| Formula | Space group | Functional | Remark | Result |
|---|---|---|---|---|
| tetragonal RbNa2SbO4 | I-42m | MACE-MPA-0+D3(BJ) (machine-learned potential) | without LO-TO splitting | highest phonon wavenumber at q = 0 (without LO–TO splitting) 709 cm⁻¹ |
| orthorhombic In | Cmcm | RPA@r2SCAN | doubtful: it includes the strain energy of another functional's geometry | ΔE (vs. I4/mmm phase) 10.51 meV atom⁻¹ |
| trigonal ordered Sn0.2Si0.8C | P3m1 | PBEsol | - | static ε_r 11.2 |
| tetragonal TbOF | P4/nmm | r²SCAN | - | net magnetic moment μ 2.00 μB per atom |